{"compound": "tetragonal YZn2Ge", "space_group": "P4/mmm", "method": "PET-OMAD-S (machine-learned potential)", "volume [Å³/atom]": 18.2}
{"compound": "monoclinic BaSr3CaO5", "space_group": "Cm", "method": "r2SCAN", "formation energy [eV/atom]": -2.94}
{"compound": "tetragonal Ni2CuPb", "space_group": "I4/mmm", "method": "PET-OMat-S (machine-learned potential)", "shear modulus (Hill average) [GPa]": 32.27, "Young's modulus (Hill average) [GPa]": 89.29, "elastic constant C11 [GPa]": 165.1, "elastic constant C12 [GPa]": 103.1, "elastic constant C13 [GPa]": 116.2, "elastic constant C33 [GPa]": 148.1}
{"compound": "Rb2SeBr4", "space_group": "I4/mmm", "method": "SevenNet-l3i5 (machine-learned potential)", "remark": "without LO-TO splitting", "highest zone-center phonon frequency [cm-1]": 170}
{"compound": "orthorhombic CsRbLi2I4", "space_group": "Imm2", "system": "(100) in-plane biaxial strain of -2%", "method": "PBEsol", "remark": "without LO-TO splitting", "highest zone-center phonon frequency [cm-1]": 332}
{"compound": "CoGa2", "space_group": "P4/mmm", "method": "WC", "density of states within about 0.4 eV of the Fermi level [states/eV per atom]": 0.529}
{"compound": "cubic NbCo2Ti", "space_group": "Fm-3m", "method": "HSE06", "net magnetic moment [μB/atom]": 0.78}
{"compound": "tetragonal Ni2CuZn5", "space_group": "I4/mmm", "method": "r2SCAN", "phonon-limited resistivity at 300 K [μΩ cm]": 6.7}
{"compound": "MgLaScCd", "space_group": "F-43m", "method": "r2SCAN", "volume [Å³/atom]": 26.7}
{"compound": "trigonal PtPd2", "space_group": "P-3m1", "method": "HSE12", "volume [Å³/atom]": 14.9}
{"compound": "orthorhombic ZrAuCu2", "space_group": "Pmm2", "system": "same cell size and shape as ZrAuAg2", "method": "MS2", "density of states within about 0.2 eV of the Fermi level [states/eV per atom]": 0.603, "mean Fermi velocity [10⁵ m/s]": 4.701}
{"compound": "rhombohedral GeHfO3", "space_group": "R3m", "method": "PET-MAD-S 1.6+D3(BJ) (machine-learned potential)", "lowest optical phonon at the zone centre (negative if imaginary) [cm⁻¹]": 169.6, "mean lattice thermal conductivity at 300 K [W/(m K)]": 7.979, "lattice thermal conductivity across the c axis at 300 K [W/(m K)]": 9.133, "lattice thermal conductivity along the c axis at 300 K [W/(m K)]": 5.671, "mean lattice thermal conductivity at 300 K with a single isotope of each element [W/(m K)]": 8.053}
{"compound": "tetragonal PtCuAl2", "space_group": "I-4m2", "method": "PBEsol", "bulk modulus [GPa]": 170}
{"compound": "Ca2SSe", "space_group": "R-3m", "method": "r2SCAN", "density [g/cm³]": 3.215, "mean distance to the nearest neighbour [Å]": 2.895, "lattice constant a [Å]": 4.117, "lattice constant c [Å]": 20.19, "mean distance from the Ca site to its 6 nearest neighbours [Å]": 2.912}
{"compound": "cubic RhAsSe", "space_group": "P2_13", "system": "(111) in-plane biaxial strain of +1.5%", "method": "PBEsol", "remark": "without LO-TO splitting", "highest zone-center phonon frequency [cm-1]": 271}
{"compound": "tetragonal Ti3Li", "space_group": "P4/mmm", "method": "LDA (VWN)", "density of states within about 0.2 eV of the Fermi level [states/eV per atom]": 1.246, "mean Fermi velocity [10⁵ m/s]": 1.696}